Calculated properties

At the DFT-r2SCAN level, Cl in an interstitial site at the interface of a CoSi2(001) film with a Si0.5Ge0.5(001) substrate (sheet concentration of 1.62×10¹⁴ atoms/cm²) (remark: the contact is strongly strained; a lone dopant may differ; an idealized interface; this method failed its lab check) shows an energy relative to the main interface site (as an interstitial, in the interior of Si0.5Ge0.5) of 1.33 eV, an energy relative to the main interface site (as an interstitial, in the interface) of 0.00 eV and an energy relative to the main interface site (as an interstitial, in the interior of CoSi2) of 2.50 eV.

At the DFT-HSE06 level, substitutional Sb at the SiO2/Si(001) interface, Si site, abrupt interface model (sheet concentration of 1.69×10¹⁴ atoms/cm²) (remark: a nearly equal site gives another shift; energies inside the oxide are probably several eV too high; an idealized interface; this method failed its lab check) shows an energy relative to the main interface site (in place of Si, in the interior of Si) of -0.17 eV, an energy relative to the main interface site (in place of Si, in the third atomic layer of Si) of 0.00 eV, an energy relative to the main interface site (in place of Si, in the second atomic layer of Si) of 0.10 eV and an energy relative to the main interface site (in place of Si, in the interior of SiO2) of 5.04 eV.

At the DFT-HSE06 level, Fe in place of Al or Ga at the interface of AlN on GaN(0001) (2.85×10¹⁴ per cm²) shows an energy relative to the main interface site (in place of Ga, in the interior of GaN) of 0.08 eV, an energy relative to the main interface site (in place of Ga, in the first atomic layer of GaN) of 0.06 eV, an energy relative to the main interface site (in place of Al, in the second atomic layer of AlN) of 0.00 eV and an energy relative to the main interface site (in place of Al, in the interior of AlN) of 0.00 eV.

According to DFT-HSE06, Mg_Ge or Mg_Si at the Ge/Si(111) interface (sheet concentration of 1.95×10¹⁴ atoms/cm²) has an energy relative to the main interface site (in place of Si, in the interior of Si) of 0.96 eV, an energy relative to the main interface site (in place of Ge, in the second atomic layer of Ge) of 0.00 eV and an energy relative to the main interface site (in place of Ge, in the interior of Ge) of -0.07 eV.

According to DFT-r2SCAN, Pd(001)/GaN(0001) interface with Ge on the Ga site (sheet concentration of 1.42×10¹⁴ atoms/cm²) (remark: a lone dopant may differ; an idealized interface; this method failed its lab check on Si and Ge) has an energy relative to the main interface site (in place of Ga, in the interior of GaN) of 1.60 eV, an energy relative to the main interface site (in place of Ga, in the fifth atomic layer of GaN) of 0.80 eV, an energy relative to the main interface site (in place of Ga, in the third atomic layer of GaN) of 0.32 eV and an energy relative to the main interface site (in place of Ga, in the first atomic layer of GaN) of 0.00 eV.

At the DFT-r2SCAN level, N in place of Si at the interface of NiSi(100) on Si(111) (1.3×10¹⁴ per cm²) (remark: another sort of site lies lower; the contact is strongly strained; an idealized interface; this method failed its lab check) shows an energy relative to the main interface site (in place of Si, in the first atomic layer of Si) of 0.29 eV, an energy relative to the main interface site (in place of Ni, in the interior of NiSi) of 1.40 eV and an energy relative to the main interface site (in place of Si, in the interior of NiSi) of 3.33 eV.

At the DFT-HSE06 level, O as an interstitial at the interface of C54-TiSi2(010) on Si(001) (1.35×10¹⁴ per cm²) (remark: the contact is strongly strained; an idealized interface; the same calculation in r2SCAN failed its lab check) shows an energy relative to the main interface site (as an interstitial, in the interior of Si) of 0.61 eV, an energy relative to the main interface site (as an interstitial, in the interface) of -0.04 eV and an energy relative to the main interface site (as an interstitial, in the interior of C54-TiSi2) of 1.95 eV.

At the DFT-HSE06 level, Se in place of Si at the interface of SiO2 on Si(001), abrupt model (1.69×10¹⁴ per cm²) (remark: another sort of site lies lower; energies inside the oxide are probably several eV too high; a lone dopant may differ; an idealized interface; this method failed its lab check) shows an energy relative to the main interface site (in place of Si, in the interior of Si) of 0.86 eV, an energy relative to the main interface site (in place of Si, in the second atomic layer of Si) of 0.00 eV, an energy relative to the main interface site (in place of O, in the interface) of -0.91 eV and an energy relative to the main interface site (in place of Si, in the interior of SiO2) of 7.47 eV.